{"formula": "CaCuSn intermetallic", "sg": "Pnma", "case": "In_Sn center, 1/8 substitution", "xc": "DFT-HSE06", "substitution energy [eV]": 0.41}